Calculated properties

r²SCAN predicts that Ni2Al3 (P-3m1) (D513 structure, in tension along [0001], other stresses relaxed) has a transverse strain (along [2-1-10], at 15% tensile strain) of -2.9 %, a transverse strain (along [2-1-10], at 17.5% tensile strain) of -3.3 %, a transverse strain (along [2-1-10], at 20% tensile strain) of -3.7 %, a transverse strain (along [2-1-10], at 22.5% tensile strain) of -4.1 % and a transverse strain (along [2-1-10], at 25% tensile strain) of -4.5 %.

HSE06 gives interstitial Ti in 2H-MoTe2 (P63/mmc) (remark: a lower state may be missing; this method missed its lab check on levels) a zero phonon line (hole capture at charge -1) of 0.85 eV, a relaxation energy (hole capture at charge -1) of 0.47 eV, an emission peak if radiative (hole capture at charge -1) of 0.39 eV and an emission width at 300 K (hole capture at charge -1) of 0.37 eV.

ωB97X-D3(BJ) predicts that the transition state of the gas-phase protolysis MoCp2Cl2 + HCOOH → Mo(HCOO)CpCl2 + CpH (triplet path) has a Mo-C distance (breaking bond) of 2.38 Å, a Mo-C Mayer bond order (breaking bond) of 0.89, a H-O distance (breaking bond) of 1.26 Å, a H-O Mayer bond order (breaking bond) of 0.43, a Mo-O distance (forming bond) of 2.08 Å and a Mo-O Mayer bond order (forming bond) of 0.48.

HSE06 predicts that near-interfacial O_i defect in an a-Al2O3/a-InGaZn4O7 stack (0.3 Å into the amorphous Al2O3 from interface 2, bonded to 3 Al at charge 0, bonded to 3 Al at charge -2) (remark: one site in one model; the defect moves or rebonds away from this site; not converged with the cell's size; this method missed its lab check) has a transition level above valence band of amorphous InGaZn4O7 (0/-2) of 1.64 eV, a transition level below conduction band of amorphous InGaZn4O7 (0/-2) of 0.84 eV, a transition level above valence band of amorphous Al2O3 (0/-2) of 1.61 eV and a transition level below conduction band of amorphous Al2O3 (0/-2) of 3.83 eV.

rev-vdW-DF2 gives the band of the umbrella of CH3 bonded to In (2 modes per cell) at the reacting site after the step InMe3 → InMe2* + Me* on Ru(0001), with a quarter layer of O in hcp hollows (2×2) (1.0 nm² cell) (remark: not checked against measurements; the product may have lower forms) an infrared intensity (per cell, field normal to the surface) of 0.0 km/mol.

HISS gives an N vacancy near the interface of Si3N4 deposited on the polar faces of Al0.25Ga0.75N (5.9 Å into the Al0.25Ga0.75N from interface 2, the N face, (000-1), of Al0.25Ga0.75N against Si3N4, at a site bonded to 2 Al + 2 Ga) (remark: one site in one model; the same calculation in HSE06 missed its lab check) an effective correlation energy U (charge 0) of 0.09 eV.

rev-vdW-DF2 gives an ordered monolayer of the aminosilane C16H34F3NSi (O-H* + R-SiMe2(NMe2) → O-SiMe2R* + HNMe2, R = 12,12,12-trifluorododecyl) on 4H-SiC(0001), with one OH on each top Si atom (2.04 molecules per nm², 1 per cell) (remark: not checked against measurements; on the hexagonally stacked one of this polytype's two terraces; the reference surface relaxed to a lower form) a reaction energy per molecule (from the uncoated surface and the gas, negative if favourable) of -1.02 eV and a reaction energy per area (from the uncoated surface and the gas, negative if favourable) of -2.1 eV/nm².

optB88-vdW//rev-vdW-DF2 gives SiH3Cl adsorbed on Cl-precovered (8.9 nm⁻²) Si-terminated Mo3Si(110) (1.35 nm² cell) (remark: the same calculation in rev-vdW-DF2 missed its lab check on clean surfaces) an adsorption energy (negative if bound) of -0.29 eV.

r2SCAN+rVV10 on rescaled rev-vdW-DF2 geometries gives the Nb_Ir defect 1.8 Å below the Ir(100) surface (remark: the same calculation in rev-vdW-DF2 missed its lab check on pure metals; the real surface reconstructs, unlike this one) a substitution energy (Nb taken from solid Nb, Ir returned to solid Ir) of -2.44 eV and a segregation energy (from the like site 3.8 Å deep, negative if this site is favored) of -0.55 eV.

r2SCAN+rVV10 predicts that α-PbO2-type TiO2 with 2 Al for Ti and 1 Mo for Ti in 16 formula units (lowest arrangement found, stress-free, space group P1) (remark: not checked against measurements; the α-PbO2-type cell's phonons weren't tested) has a shortest lattice constant of 4.518 Å, a middle lattice constant of 4.871 Å, a longest lattice constant of 5.480 Å, a volume per formula unit of 30.15 Å³ and a largest displacement from an ideal site of 0.20 Å.

r2SCAN ΔSCF on HSE06 geometries predicts that a Si atom (bonded to 3 O at 1.64 Å and 1 Si at 2.50 Å; 1.3 Å from the defect's centre; 1.9 Å into the amorphous SiO2 from the interface) at an O vacancy (charge 0; 2.9 Å into the amorphous SiO2 from the interface) in a stack of amorphous Al2O3 on amorphous SiO2 (remark: atoms' shifts narrowly missed their lab check; one small model of the interface; the frozen core made Si's shifts 12% too large in test molecules) has a core-level Si 2p binding-energy shift (relative to the same atom without the defect) of -0.36 eV.

binary-encounter-Bethe (BEB) theory on G0W0 levels//ωB97X-D3(BJ) predicts that gaseous MoFCl4 (name: tetrachlorofluoromolybdenum) (remark: not checked against measurements) has a total electron-impact ionization cross section at 70 eV of 19.0 Å², a total electron-impact ionization cross section at 100 eV of 18.5 Å², a total electron-impact ionization cross section at 200 eV of 14.7 Å², a total electron-impact ionization cross section at 500 eV of 8.64 Å² and a total electron-impact ionization cross section at 1000 eV of 5.24 Å².

RPBE at r2SCAN's lattice gives B on Ge's site next to a vacancy of Si in zinc-blende SiGe (F-43m) (an ordered alloy, charge -1, C3v symmetry, local vibrational mode: the 3rd highest of 3, 2-fold degenerate, in a phonon gap) (remark: its lab check passed, but had no case like this; the ground state's spin is unsure; another spin is lower in r2SCAN) a harmonic wavenumber (64-site cell, one k-point) of 267 cm-1.

r2SCAN+rVV10 predicts that a surface O atom (bonded to H and In, and to Ga of the adsorbate; donating an H bond to O; 2.0 Å below the adsorbate-free surface's top heavy atom) beside the adsorbed product of the step O-H* + O-GaEt2* → (O)2GaEt* + C2H6 (earlier: GaEt3 binds at O-H and loses Et as C2H6) on amorphous InGaZnO4 with 6.9 OH per nm² (coverage 0.86 per nm²) (remark: one small patch, and a learned potential made the glass; the surface is metastable, as it has a lower form; the product may have lower forms) has a bond length O-H of 0.99 Å, a bond length O-In of 2.34 Å, a bond length O-Ga (to the adsorbate) of 1.94 Å and a hydrogen-bond length from H to its acceptor (donated to O) of 1.71 Å.

RPBE on r2SCAN geometries predicts that gallium impurity atoms dissolved in TaSi2 (P6222) (rich limits set by the pure elements or spontaneous vacancies, ignoring other compounds) (remark: the same calculation in r2SCAN missed its lab check) has an equilibrium activation energy of diffusion by Si vacancies, from its most stable site (Ta-rich) of 1.87 eV and an equilibrium activation energy of diffusion by Si vacancies, from its most stable site (Si-rich) of 2.53 eV.

HSE06 on r2SCAN+rVV10 geometries predicts that an isolated slab with 6 metal-atom layers built from bulk antipolar Pbca Hf0.5Zr0.5O2 in the (100) orientation (indexed on a 10.0 × 5.2 × 5.1 Å cell, Hf and Zr in alternate planes, with 1 HF taken up on each face per 27 Å² cell) (remark: not checked against measurements) has a surface energy (mean of both faces, relative to the crystal and free HF at 0 K) of 0.5 J/m², an energy relative to the bulk monoclinic (P21/c) phase and free HF at 0 K of 193.4 meV per cation and an energy of the crystal that it was cut from relative to the bulk monoclinic (P21/c) phase of 55.4 meV per cation.

r2SCAN+rVV10 gives a perovskite SrZrO3 supercell of 8 formula units with 1 Zr replaced by Y and 1 H added interstitially (lowest arrangement found, stress-free, space group P1, pseudocubic axes a ≤ b ≤ c) (remark: not checked against measurements) a lattice constant a of 4.096 Å, a lattice constant b of 4.123 Å, a lattice constant c of 4.156 Å, a volume per formula unit of 70.19 Å³, a mean bond angle at the anions that join octahedra of 153.7 degrees and a largest deviation of a cell angle from 90° of 0.6 degrees.

HSE06 gives vacant N site near the junction of Si3N4 with the (111) surface of Si (2.4 Å into the amorphous Si3N4 from interface 1, at a site bonded to 3 Si, Fermi level at the VBM of Si, against N2 molecules) (remark: one site in one model; not checked against measurements) a formation energy (charge +1) of 1.59 eV and a formation energy (charge 0) of 4.23 eV.

binary-encounter-Bethe (BEB) theory on G0W0 levels//ωB97X-D3(BJ) predicts that gaseous W(OMe)2 (name: dimethoxotungsten) (remark: not checked against measurements; a ground state's spin is unsure) has a total electron-impact ionization cross section at 50 eV of 16.0 Å², a total electron-impact ionization cross section at 70 eV of 16.6 Å², a total electron-impact ionization cross section at 100 eV of 16.1 Å², a total electron-impact ionization cross section at 200 eV of 12.8 Å², a total electron-impact ionization cross section at 500 eV of 7.55 Å² and a total electron-impact ionization cross section at 1000 eV of 4.59 Å².

LDA on r2SCAN+rVV10 geometries predicts that (001)-oriented polar orthorhombic Hf0.5Zr0.5O2 (space group Pca2_1) between short-circuited titanium-terminated TiN(111) electrodes (8 cation planes thick, ordered alloy, rock-salt TiN strained to fit the film, abrupt single-domain model, polarization counted from cubic fluorite, with Ta in place of all the outermost cations and 1/2 O added for each outermost cation at its top interface, polarized toward the top interface) (remark: the same calculation in HSE06 missed its lab check) has an electron barrier (interface that the polarization points away from) of 0.73 eV, an electron barrier (interface that the polarization points toward) of 0.96 eV, a hole barrier (interface that the polarization points away from) of 3.26 eV and a hole barrier (interface that the polarization points toward) of 3.03 eV.

r²SCAN gives TaN (11-20) (P-6m2) (WC-type structure, 16.1 Å slab, with a stepped cut in a cell of 2.88 × 10.17 Å, on one of the slab's two faces, for the Ta atom 1.78 Å below the outermost atom) (remark: r2SCAN probably overstates the clean faces' magnetism) a Bader charge of 0.91 e, a shortest Ta-N distance of 1.981 Å and an atomic magnetic moment of 0.00 μB.

PBEsol + harmonic transition-state theory on rescaled r2SCAN geometries and vibrations predicts that migration of the fluorine interstitial in TaB2 (P6/mmm) (in the fastest direction, within the (001) plane) (remark: not checked against measurements; the real crystal is probably full of vacancies, unlike this ideal one; most of the impurity would be trapped at vacancies, so a measured diffusivity would be lower) has a log10 of the diffusivity in m²/s (100 °C) of -12.5, a log10 of the diffusivity in m²/s (400 °C) of -10.0, a log10 of the diffusivity in m²/s (800 °C) of -8.9, an activation energy of diffusion (Arrhenius slope at 400 °C) of 0.41 eV and a log10 of the diffusion prefactor D0 in m²/s (400 °C) of -6.9.

r²SCAN gives an O atom (bonded to 3 Ga; 1.65 Å from the defect) at an O vacancy (charge +2; the missing O was bonded to 2 Ga and 1 Zn; nearest metals Ga at 1.6 Å, Ga at 2.4 Å, Zn at 2.7 Å, Ga at 3.0 Å and Ga at 3.5 Å) in amorphous In-Ga-Zn-O (In:Ga:Zn = 1:4:1) (remark: such values missed their lab check; a learned potential made the glass; includes a lasting rearrangement of the glass) a quadrupole coupling C_Q of ¹⁷O of 6.37 MHz and a field-gradient asymmetry η of 0.49.

r²SCAN predicts that a defect pair of a scandium substitutional on gallium and a gallium vacancy (Sc_{Ga}–V_{Ga}) in GaN (in its lowest form at each charge) (remark: not checked against measurements) has a relaxation volume (charge -1, Fermi level at the valence band top) of 7.3 Å³, a relaxation volume (charge -1, Fermi level at the conduction band bottom) of 1.6 Å³, a slope of the formation energy with tensile biaxial strain in the (001) plane (charge -1, Fermi level at the valence band top) of -162 meV/%, a slope of the formation energy with tensile strain under uniaxial stress along [100] (charge -1, Fermi level at the valence band top, minimum over orientations) of -56 meV/% and a slope of the formation energy with tensile strain under uniaxial stress along [100] (charge -1, Fermi level at the valence band top, maximum over orientations) of -53 meV/%.

r2SCAN on r2SCAN+rVV10 geometries gives an N atom (in C8H21N2Si; bonded to H, C and Si, and to Si of the surface) of reacted SiH2(NHtBu)2 (split into C8H21N2Si (on Si) and H (on Si)) on bare Si(100) p(2×2) surface with tilted dimers (coverage 0.42 per nm²) (remark: other products may be lower) a Bader charge of N (ground state) of -1.66 e, a Bader charge of N (with the core hole, counting its charge) of -1.47 e and an adsorbate's gain of Bader electrons with the core hole (which overstates the charge transfer) of 0.47.

HSE06 on r2SCAN geometries gives an O atom (bonded to 2 In and 2 Zn; 2.81 Å from the defect) at an O vacancy holding two H (charge 0; as two H on metals; the missing O was bonded to 3 In and 1 Zn; nearest metals In at 1.7 Å, Zn at 2.3 Å, In at 2.4 Å, In at 2.7 Å and In at 3.6 Å) in amorphous In-Zn oxide (In:Zn = 1:3) (remark: such values missed their lab check; a learned potential made the glass) a quadrupole coupling C_Q of ¹⁷O of -2.40 MHz.

r2SCAN+rVV10 gives the reaction Hf(OH)* + Cl* + H2O(g) → Hf(OH)2* + HCl(g) at a top Hf atom (originally bonded to 4 O and 3 Cl) on chlorinated monoclinic HfO2(-111), with 9.2 Cl per nm² (1.31 nm² cell) (remark: not checked against measurements; a state may be metastable; includes the strain of a crowded layer; may include a rearrangement of the surface) a reaction energy of the ligand's uptake of -0.23 eV.

PBE0-D3(BJ) on r2SCAN+rVV10 geometries gives the reaction Zr-O + HCl → Zr-Cl + H-O of one molecule with one Zr-O bond in a-Zr2Al2O7 (at one 2.18 Å bond picked as typical, with the attacked Zr bonded to 7 O, and the leaving O to 1 Al and 3 Zr at angles of 99°, 99° and 131° to the bond) (remark: a learned potential made the glass) a calculated gap of the cell at Γ (before the molecule comes) of 6.20 eV.

r2SCAN-D4//ωB97X-D3(BJ) predicts that the THF-loss channel leading to WF6⁻ in gas-phase DEA to WF6·THF (thf: tetrahydrofuran) (remark: not checked against measurements) has a thermochemical threshold energy at 0 K of -2.42 eV.

ωB97M-V//r2SCAN+rVV10 predicts that the reaction SiH4(g) → SiH3* + H* (dissociative adsorption; SiH3 goes to the As atom and H to the In atom) at two bonded surface atoms (bare In and bare As) on adsorbate-free InAs(110) (1.57 nm² cell) (remark: not checked against measurements) has an adsorption energy before reaction (negative if bound) of -0.38 eV, a reaction energy (from the separated reactants to the product) of 0.67 eV and a reaction energy (from the separated reactants to the product, at the best site found) of -0.52 eV.

rev-vdW-DF2 gives the reaction SiH2I2* → SiH2I* + I* on Si-terminated CoSi2(111) precovered with 2.7 Me-amd per nm² (1.49 nm² cell, Me-amd: N,N'-dimethylacetamidinate) (remark: the layer has a lower arrangement that the search missed; the barrier may be too low, as DFT didn't follow the whole path) a I-Si distance in the transition state (breaking bond) of 2.72 Å, a magnitude of the transition state's imaginary frequency (rigid slab) of 113 cm-1, a net Bader charge on the adsorbate in the transition state of -0.37 e and a zero-point correction to the forward barrier of -0.03 eV.

r²SCAN gives an O atom (bonded to 1 Ga and 3 Zn; 3.73 Å from the defect) at interstitial H (charge -1; as a hydroxyl; nearest metals Zn at 2.5 Å, Zn at 2.5 Å, Zn at 3.3 Å, Zn at 3.4 Å and Zn at 3.6 Å) in a-GaZnO (Ga:Zn = 1:5) (remark: not checked against measurements; a learned potential made the glass; it may ionize in a larger cell; metals trap two of the electrons, and in HSE06 such forms are almost never as stable as charge +1; without the cell's charged background, about 0.2 eV higher per unit of positive charge; with the core hole its sign may differ) an initial-state O 1s binding-energy shift (relative to its element's mean in the defect-free film) of 0.41 eV and an initial-state O 1s binding-energy shift (relative to the same atom without the defect) of 0.01 eV.